Calculated properties

formula; symmetry; case; method; remark; result; lab value
Li2PdSe2; Cmc2_1; -; PBEsol; doubtful: the gap is so narrow that the bands may be inverted; hole mass (harmonic mean over directions) 0.616 m_e; -
Ag2Al5; C2/m; -; PET-OMat-S (machine-learned potential); without LO-TO splitting; highest zone-center phonon frequency 331 cm⁻¹; -
Y3Rh2AuIn3; P-62m; -; PET-OMAD-S (machine-learned potential); -; volume 21.1 Å³ per atom; -
Sn5Ge10Pb; P3m1; +2% biaxial strain in the (0001) plane, other dimensions held; optB88-vdW; -; density of states within about 0.4 eV of the Fermi level 0.126 states/eV per atom; -
CsTiI3; P6_3/mmc; +1% biaxial strain parallel to (10-10); MACE-MPA-0 (machine-learned potential); -; "energy relative to the unstrained cell 0.650 meV/atom; mean in-plane stress, positive in tension 0.245 GPa"; -
Mo4W5; C2/m; -1% biaxial strain in the (001) plane; EAM (force field); -; "energy relative to the unstrained cell 5.246 meV/atom; mean in-plane stress, positive in tension -5.340 GPa"; -
sodium chloride (NaCl); R3m; +1.5% biaxial strain parallel to (11-20); PBEsol+D3; -; mean electron effective mass 0.48 electron masses; -
HfZrTaO6; I4mm; -; SevenNet-0 (machine-learned potential); -; volume 10.9 Å³ per atom; -
Sr2Y2O4IBr; P4mm; -; SevenNet-0 (machine-learned potential); -; formation energy -2.86 eV per atom; -
face-centered cubic argon; -; at p = 4 GPa; TASK; -; mean electron effective mass 0.51 electron masses; Ar (solid, Fm-3m) at ambient pressure: electron mass 0.5 m_e (from Wannier series of Xe impurity, impurity exciton spectra)
MgCd3Po4; P-43m; -; HSE06; -; volume 38.1 Å³ per atom; -
Cs2Al2Se3S; Pm; -; PBEsol; -; volume 36.1 Å³ per atom; -
AlB5N6; P3m1; -; PBEsol; -; "lowest optical phonon at the zone centre (negative if imaginary) 154.2 cm⁻¹; mean electronic relative permittivity 4.846; long-wavelength refractive index (mean over directions) 2.201; birefringence (extraordinary less ordinary index) 0.049"; -
Sr4Ti3O10; I4/mmm; at 3 GPa; r2SCAN; -; "lattice constant a 3.888 Å; lattice constant c 28.03 Å; density 5.126 g/cm³; mean distance to the nearest neighbour 2.099 Å; shortest distance from Sr to its first shell of neighbours 2.460 Å; longest distance from Sr to its first shell of neighbours 2.768 Å"; Sr4Ti3O10 (Ruddlesden-Popper n=3, I4/mmm) at ambient pressure: a = 3.9 Å
Ca2PdAu3Al2; P3m1; -; LAK; -; density of states within about 0.2 eV of the Fermi level 0.437 states/eV per atom; -
CsHTe; P2_1/m; -; LDA; -; calculated smallest direct gap 2.275 eV; -
cubic antiperovskite Ca3SiO; -; -; PBEsol; -; formation energy -1.55 eV per atom; -
CrRh2Sn; Fm-3m; -; HLE17; -; "density of states within about 0.2 eV of the Fermi level 0.513 states/eV per atom; mean Fermi velocity 3.083 10⁵ m/s; spin polarisation near the Fermi level 63.04 %; largest spin moment on one atom 3.931 μB"; -
TiNbW2Al12; Pmmm; +1% [100] uniaxial strain; r2SCAN; -; "density of states within about 0.4 eV of the Fermi level 0.312 states/eV per atom; energy relative to the unstrained cell 0.883 meV/atom; uniaxial stress, positive in tension 1.778 GPa"; -
Co3Ge2S2; R-3m; +6.75% shear strain between [0001] and [1-100]; PBEsol; -; net magnetic moment 0.05 μB per atom; -
CrRh2Pb; I4/mmm; +2% biaxial strain parallel to (001); PET-OMat-S (machine-learned potential); -; volume 16.4 Å³ per atom; -
Ag2ZnSiS4; Pc; +1.5% uniaxial strain along [001]; MACE-MPA-0 (machine-learned potential); -; volume 21.6 Å³ per atom; -
Mg7CuO8; R-3m; at p = 10 GPa; r2SCAN; -; change in volume -5.047 %; -
Co2PtPd; Pmmm; on the lattice of Co2PtCu; r2SCAN; -; net magnetic moment 1.16 μB per atom; -
Fe3Cu; P4/mmm; lattice parameters set to Fe3Ir values; WC; -; net magnetic moment 1.89 μB per atom; -
Li7NbO6; R3; +2% biaxial strain parallel to (11-20); r2SCAN; -; "hole mass (harmonic mean over directions) 1.326 m_e; energy relative to the unstrained cell 3.818 meV/atom; mean in-plane stress, positive in tension 4.022 GPa"; -
In2SnN; P6_3/mmc; -; PBEsol; -; density of states within about 0.2 eV of the Fermi level 0.444 states/eV per atom; -
AuIn3P2Te2; P-4m2; -; HSE06; -; formation energy -0.30 eV per atom; -
Pt3Tl2SeS; R3m; -; r2SCAN; doubtful: it relaxed to a cell whose proportions differ from the given one's by over 8%; calculated band gap 0.00 eV; -
Co5Ir; P4/mmm; -; PBEsol; -; volume 11.1 Å³ per atom; -
Cd2Mg6S5Te3; P3m1; -1% biaxial strain in the (0001) plane; SevenNet-0 (machine-learned potential); -; volume 27.4 Å³ per atom; -
C2As2F12N2Te4; P21/c; at 8 GPa; LDA; doubtful; hole mass (harmonic mean over directions) 1.218 m_e; -